Computed values

a-InGaZnO4 (cooling rate 3 K/ps), O atom (bonded to 2 In and 1 Zn; 3.92 Å from the defect) at an O vacancy holding one H (charge -1; as H on metal; the missing O was bonded to 2 In and 1 Zn; nearest metals Zn at 1.4 Å, Ga at 1.5 Å, In at 2.4 Å, Zn at 2.9 Å and Zn at 3.5 Å) by r2SCAN meta-GGA (remark: not checked against measurements; a learned potential made the glass; metals trap two of the electrons, and in HSE06 such forms are almost never as stable as charge +1; without the cell's charged background, about 0.2 eV higher per unit of positive charge; with the core hole its sign may differ) -> O 1s binding energy shift in the initial-state approximation, relative to the O mean in the pristine film -0.65 eV, initial-state O 1s core-level binding energy shift relative to the same atom in the defect-free structure -0.01 eV